Fe4Co3Pd(1 0 0) slab [I4/mmm], film thickness 7.7 Å by PBEsol (remark: doubtful: the cells may differ in a second way, such as a distortion that only some of them made, so their differences needn't come from the stated change) → maximum atom-resolved spin moment 2.891 μ_B
ScCr2Ga4(1 0 1) slab [I4/mmm], film thickness 7.8 Å by MACE-MPA-0 (machine-learned potential) → surface energy per unit area 1.15 J m⁻²
Ca2IrB [R3m], Al on the B site, 1/13 substitution by r²SCAN (remark: doubtful) → energy of substitution -0.51 eV
YMoN3 [Cmcm], S on the N site (3-fold site), 8.33% S doping by r²SCAN → calculated widest gap in the density of states around E_F 0.775 eV, calculated energy gap between occupied and unoccupied states 0.000 eV
In3GaAl8As12 [Cm] by DD-r2SCANH → calculated band gap 2.13 eV
Ba2SrO3 [Fddd] by r²SCAN → lattice parameter along the a axis 7.670 Å, unit cell dimension b 10.83 Å, c-axis lattice parameter 22.97 Å
Ta4FePt [P4/mcc] by rev-vdW-DF2 → density of electronic states g(E) within roughly 0.4 eV on either side of the Fermi level 0.931 states/eV per atom
Ga5PAs3Sb(0 1 0) slab [Cm], film thickness 8.1 Å by PBEsol → electron affinity (EA) 4.07 eV
SrRuIrGa2 [I-4m2], (100) surface, 10.6 Å film by HSE06 → WF 3.93 eV
BiAsS3 [Pnma], (010) surface, 3.8 Å film by LDA → surface energy per unit area 0.33 J m⁻²
MnIn2GeO6 [R3], Sb substituting for Mn, 1 in 4 by MS-B86bl (remark: doubtful: the moment doesn't fit the electron count, so bands are partly filled on this k-mesh) → M_tot per cell 15.04 μ_B, maximum atom-resolved spin moment 4.525 μ_B
CoPt2Cu4 [Immm], (100) surface, 5.3 Å film by r²SCAN → WF 4.61 eV